Computed values

amorphous Si3N4 with 4.3 NH2 and 4.3 NH per 100 Å² of surface, reaction [C5H7O2]* + Mo(cht)(CO)3 → [C5H7O2]Mo(cht)(CO)2* + CO (Mo(cht)(CO)3 = tricarbonyl(cycloheptatriene)molybdenum) at a full inhibitor layer of acetylacetone (enol) (bound by Hacac + NH2* → C5H7O2* + NH3; 3.4 per nm²), 1.16 nm² surface unit cell, gas-phase pressure of 10 Pa | transition-state theory on HSE06-D3(BJ)//r²SCAN+rVV10 (remark: not checked against measurements; an unconfirmed saddle; its edge-sharing tetrahedra may be unusually reactive; one patch of a glass that a learned potential made; the slab has a lower form; with estimated vibrations) | log10 of the net turnover frequency in s⁻¹ at 150 °C, neglecting competing reactions -11.3 | log10 of the net turnover frequency in s⁻¹ at 250 °C, neglecting competing reactions -9.3 | log10 of the net turnover frequency in s⁻¹ at 350 °C, neglecting competing reactions -7.9
non-crystalline SiO2 with 4.1 surface OH groups per square nanometer, reaction O-H* + Ru(EtCp)(dmpd) → O-Ru(EtCp)* + Hdmpd (Ru(EtCp)(dmpd) = (2,4-dimethylpentadienyl)(ethylcyclopentadienyl)ruthenium) at a full inhibitor layer of butylphosphonic acid (bound by BuPO3H2 + OH* → PC4H10O3* + H2O; 3.4 per nm²), 1.45 nm² surface unit cell, gas-phase pressure of 10 Pa | transition-state theory on optB88-vdW//r²SCAN+rVV10 (remark: not checked against measurements; from a constrained structure, not a true saddle; one patch of a glass that a learned potential made; the final products' energy is unknown; the slab has a lower form; with estimated vibrations) | log10 of the net turnover frequency in s⁻¹ at 150 °C, neglecting competing reactions -29.3 | log10 of the net turnover frequency in s⁻¹ at 250 °C, neglecting competing reactions -24.0 | log10 of the net turnover frequency in s⁻¹ at 350 °C, neglecting competing reactions -20.4
clean Ru(0001), reaction Hf(NEtMe)4 → Hf(NEtMe)3* + NEtMe* (Hf(NEtMe)4 = tetrakis(ethylmethylamido)hafnium) at a full inhibitor layer of (dimethylamino)trimethylsilane (bound by SiMe3(NMe2) → SiC5H14N* + ½ H2; 1.9 per nm²), 1.57 nm² surface unit cell, gas-phase pressure of 10 Pa | transition-state theory on rev-vdW-DF2//r²SCAN+rVV10 (remark: not checked against measurements; from a constrained structure, not a true saddle; the inhibitors move aside, over an unknown barrier; the product can fall back, so it assumes a further step that takes 1 s; with estimated vibrations) | log10 of the net turnover frequency in s⁻¹ at 150 °C, neglecting competing reactions -32.2 | log10 of the net turnover frequency in s⁻¹ at 250 °C, neglecting competing reactions -29.9 | log10 of the net turnover frequency in s⁻¹ at 350 °C, neglecting competing reactions -28.4
non-crystalline Al2O3 with 7.2 surface OH groups per square nanometer, reaction Mo(C6H6)2 → Mo(C6H6)* + C6H6 at a full inhibitor layer of acetylacetone (enol) (bound by Hacac + OH* → C5H7O2* + H2O; 3.6 per nm²), less one molecule per cell,, 1.11 nm² surface unit cell, gas-phase pressure of 10 Pa | transition-state theory on r²SCAN+rVV10 (remark: not checked against measurements; a lower path may exist; a structure isn't fully relaxed; from a constrained structure, not a true saddle; one patch of a glass that a learned potential made; the constraint may raise the top; the slab has a lower form; the true top may be higher; with estimated vibrations) | log10 of the net turnover frequency in s⁻¹ at 150 °C, neglecting competing reactions -21.4 | log10 of the net turnover frequency in s⁻¹ at 250 °C, neglecting competing reactions -17.0 | log10 of the net turnover frequency in s⁻¹ at 350 °C, neglecting competing reactions -14.1
amorphous HfO2 with 6.7 OH per nm², reaction O-H* + Hf(NMe2)4 → O-Hf(NMe2)3* + HNMe2 (Hf(NMe2)4 = tetrakis(dimethylamido)hafnium) at a full inhibitor layer of (diethylamino)trimethylsilane (bound by SiMe3(NEt2) + H* → SiC3H9* + C4H11N; 2.5 per nm²), less one molecule per cell,, 1.19 nm² cell, gas at 10 Pa | transition-state theory on HSE06-D3(BJ)//r²SCAN+rVV10 (remark: not checked against measurements; from a constrained structure, not a true saddle; includes a rearrangement of the surface; one patch of a glass that a learned potential made; the top may be a constrained point on the way into the layer; with estimated vibrations) | log10 of the net turnover frequency in s⁻¹ at 150 °C, neglecting competing reactions 4.1 | log10 of the net turnover frequency in s⁻¹ at 250 °C, neglecting competing reactions 4.1 | log10 of the net turnover frequency in s⁻¹ at 350 °C, neglecting competing reactions 3.5
bare W(110), reaction MoF6 → MoF5* + F* at a full inhibitor layer of bis(dimethylamino)dimethylsilane (bound by SiMe2(NMe2)2 → SiC4H12N* + C2H6N*; 1.3 per nm²), less one molecule per cell,, 1.48 nm² cell, gas at 10 Pa | transition-state theory on rev-vdW-DF2//r²SCAN+rVV10 (remark: not checked against measurements; from a constrained structure, not a true saddle; with estimated vibrations) | log10 of the net turnover frequency in s⁻¹ at 250 °C, neglecting competing reactions 4.2 | log10 of the net turnover frequency in s⁻¹ at 400 °C, neglecting competing reactions 4.1 | log10 of the net turnover frequency in s⁻¹ at 550 °C, neglecting competing reactions 4.1